Computed values

transition-state theory on optB88-vdW//r2SCAN+rVV10 gives trimethylaluminium adsorbed on a full inhibitor layer of aniline (bound by aniline → C6H6N* + ½ H2; 2.0 per nm²) on clean tungsten (110) surface (cell footprint 1.48 nm²) (remark: not checked against measurements; with estimated vibrations) a Arrhenius activation energy of molecular desorption (250 °C) of 1.13 eV, a log10 of the rate constant of molecular desorption in s⁻¹ (150 °C) of 5.8, a log10 of the rate constant of molecular desorption in s⁻¹ (250 °C) of 8.4 and a log10 of the rate constant of molecular desorption in s⁻¹ (350 °C) of 10.1.
transition-state theory on optB88-vdW//r2SCAN+rVV10 gives RuO4 adsorbed on a full inhibitor layer of octylphosphonic acid (bound by OctPO3H2 + NH2* → PC8H18O3* + NH3; 4.3 per nm²) on amorphous Si3N4 with 4.3 NH2 and 4.3 NH per nm² (1.16 nm² cell) (remark: not checked against measurements; one patch of a glass that a learned potential made; the slab has a lower form; with estimated vibrations) a Arrhenius activation energy of molecular desorption (250 °C) of 0.37 eV, a log10 of the rate constant of molecular desorption in s⁻¹ (150 °C) of 11.0, a log10 of the rate constant of molecular desorption in s⁻¹ (250 °C) of 11.8 and a log10 of the rate constant of molecular desorption in s⁻¹ (350 °C) of 12.4.
transition-state theory on optB88-vdW//r2SCAN+rVV10 gives tetrakis(tert-butoxo)hafnium adsorbed on a full inhibitor layer of butanal (bound by butanal → C4H7O* + ½ H2; 3.8 per nm²), less one molecule per cell, on bare Ru(0001) (1.57 nm² cell) (remark: not checked against measurements; the inhibitors move aside, over an unknown barrier; with estimated vibrations) a Arrhenius activation energy of molecular desorption (250 °C) of 1.45 eV, a log10 of the rate constant of molecular desorption in s⁻¹ (150 °C) of 3.5, a log10 of the rate constant of molecular desorption in s⁻¹ (250 °C) of 6.8 and a log10 of the rate constant of molecular desorption in s⁻¹ (350 °C) of 9.1.
transition-state theory on optB88-vdW//r2SCAN+rVV10 gives PH3 adsorbed on amorphous SiO2 surface bearing 4.1 OH groups per nm² (cell footprint 1.45 nm²) (remark: not checked against measurements; one patch of a glass that a learned potential made; the slab has a lower form) a Arrhenius activation energy of molecular desorption (250 °C) of 0.44 eV, a log10 of the rate constant of molecular desorption in s⁻¹ (150 °C) of 9.5, a log10 of the rate constant of molecular desorption in s⁻¹ (250 °C) of 10.5, a log10 of the rate constant of molecular desorption in s⁻¹ (350 °C) of 11.2 and a log10 of the rate constant of molecular desorption in s⁻¹ (450 °C) of 11.6.